We ran PBE0-D3(BJ)//ωB97X-D3(BJ) on the gas-phase reaction HfCp2Cl2 + SiH(OSiH3)3 → Hf(Si(OSiH3)3)CpCl2 + CpH (second reactant: a molecular model of a hydride; surface modeled: silica) (remark: not checked against measurements) and found that its singlet TS enthalpy relative to isolated reactants (T = 298 K) is 214.0 kJ mol⁻¹.

When the gas-phase dissociative ionization e⁻ + AsH(NHMe)2 → As(NHMe)2 + H⁺ + 2 e⁻ is calculated with ωB97M-V//ωB97X-D3(BJ) (remark: not checked against measurements), the thermodynamic threshold energy at 0 K is 16.38 eV.

When substitutional Ga in cubic niobium (space group No. 229) is calculated with RPBE + defect scattering theory, the dilute-limit defect resistivity per at.% is 4.83 μΩ cm per at.%.

We ran DD-r2SCAN on N on O's site in monoclinic HfO2 (space group P21/c) (on the O site with 3 Hf neighbours at a mean 2.08 Å, net spin 0 μB at charge +3 and 1 μB at charge +2, in a metastable form at charge +2) (remark: one charge is never the lowest (negative U); a lower electronic state was found; one vibration describes it poorly; such values missed their lab check) and found that its Huang-Rhys parameter for charge state +3, from the relaxed geometry of charge state +2 is 31, its energy of the effective phonon mode at charge +3, 1D configuration coordinate for the +3/+2 transition is 62 meV, its Huang-Rhys parameter for charge state +2, from the relaxed geometry of charge state +3 is 130 and its energy of the effective phonon mode at charge +2, 1D configuration coordinate for the +3/+2 transition is 32 meV.

We ran r2SCAN+rVV10 on the reaction HfCl4 → HfCl3* + Cl* at a full inhibitor layer of ethanol (bound by EtOH → C2H5O* + ½ H2; 6.7 per nm²), less one molecule per cell, on TiN(100) (clean surface) (A = 1.78 nm² per cell) (remark: not checked against measurements; the top may be a constrained point on the way into the layer) and found that its ETS − E(separated reactants) is -0.38 eV and its shift of the transition-state energy by the inhibitor, inhibited less uninhibited surface, each at its best site is 1.66 eV.

When the gas-phase ion-pair formation e⁻ + TeCl(OMe) → TeCl⁻ + OCH3⁺ (rearranged) + e⁻ is calculated with ωB97M-V//ωB97X-D3(BJ) (remark: not checked against measurements), the thermodynamic threshold energy at 0 K is 7.01 eV.

We ran HSE06-D3//r2SCAN+rVV10 on atomic N adsorbed on α-cristobalite SiO2(101) with 4.9 single silanols per nm² (coverage 0.61 per nm², reacted: NH (with H from the surface, on O)) (remark: the same calculation in r2SCAN+rVV10 missed its lab check; other products may be lower) and found that its reaction energy for chemisorption from the gas, with reaction at the surface (negative = exothermic) is -1.80 eV.

When polar Pca2₁ ZrO2 containing Gd on 6.25% of cation sites together with compensating O-site vacancies on 1.56% of O sites ((001) film, -3% biaxial strain, one Zr30Gd2O63 SQS) is calculated with r2SCAN+rVV10 (remark: not checked against measurements; 4f levels left out), the theoretical band-gap energy (counting any defect levels) is 4.1 eV.

When the gas-phase dissociation SiH2(NHMe2)⁻ (in loosely held pieces) → SiH(NHMe2)⁻ (as loosely held pieces) + H is calculated with ωB97M-V//ωB97X-D3(BJ) (remark: not checked against measurements; the ion is at best metastable; a dipole-bound anion wouldn't show in this basis), the 0 K dissociation energy is 3.17 eV.

When *C2H5 + *O → *CH3CH + *OH on Ir(111) is calculated with rev-vdW-DF2 (remark: this method missed its lab check), the activation barrier with respect to the separately adsorbed reactants is 1.17 eV.

We ran r2SCAN+rVV10 on Si(110), with one H on each top Si atom, after adsorbing 1.6 HF per nm² (1.25 nm² cell) (remark: a rebuilt layer, which a real surface needn't reach) and found that its mean net atomic charge (Bader) of added F with 1 Si neighbors is -0.87 e and its mean F-Si bond length for added F bonded to 1 Si is 1.593 Å.

We ran harmonic transition-state theory on RPBE//rev-vdW-DF2 on CH3O* dissociation into HCHO* and H* on the Si-terminated C49-TiSi2(021) surface (a < c < b) and found that its log₁₀ of the forward rate constant kf (s⁻¹) at 200 °C is -6.5, its log₁₀ of the forward rate constant kf (s⁻¹) at 300 °C is -3.3 and its log₁₀ of the forward rate constant kf (s⁻¹) at 400 °C is -1.1.